Calculated properties

formula & system & functional & remark & indium 3d core-level binding energy minus its mean value in the film without defects [eV] \\
\hline
amorphous indium gallium oxide with an atomic In:Ga ratio of 3:1 & In atom (neighbours O at 2.07, 2.12, 2.25, 2.25 and 2.35 Å; nearest metal Ga at 3.24 Å; 3.9 Å from the defect) at an O vacancy (charge +2; the missing O was bonded to 2 In and 1 Ga; nearest metals Ga at 2.0 Å, In at 2.5 Å, In at 3.0 Å, In at 3.2 Å and Ga at 3.4 Å) & HSE06 ΔSCF on r²SCAN geometries & not checked against measurements; a learned potential made the glass; includes a lasting rearrangement of the glass; without the cell's charged background, about 0.2 eV higher per unit of positive charge & 0.50 \\
amorphous indium zinc oxide with an atomic In:Zn ratio of 2:1 & In atom (neighbours O at 2.10, 2.13, 2.16, 2.16, 2.22 and 2.54 Å; nearest metal In at 3.13 Å; 2.95 Å from the defect) at interstitial H (charge +1; as a hydroxyl; nearest metals In at 2.6 Å, Zn at 2.6 Å, In at 2.7 Å, In at 2.7 Å and In at 3.0 Å) & r²SCAN ΔSCF & not checked against measurements; a learned potential made the glass; includes a lasting rearrangement of the glass; without the cell's charged background, about 0.2 eV higher per unit of positive charge & -0.04 \\